crystal & symmetry & theory & remark & energy of mixing ΔE$_{mix}$ (reference states: Mo$_3$VSe$_5$Te$_3$ and W$_3$VSe$_5$Te$_3$, both in space group Pm) [meV per atom] \\
\hline
MoW2VSe5Te3 & Pm & LDA & doubtful: it includes the strain energy of another functional's geometry & -1.809 \\